First-principles data

We ran r²SCANh on a Pd substitutional on Ni (Pd_Ni) in Rb2Co2NiS4 (Fmmm, orthorhombic) (on 1 of 4 sublattice sites) and found that its total spin moment per cell is 8 μB.
We ran WC on a Lu substitutional on Ca (Lu_Ca) in scheelite-type calcium molybdenum oxide (dopant: Lu, 25%) and found that its total spin moment per cell is 0.995 μB and its max. atomic spin moment ms is 0.277 μB.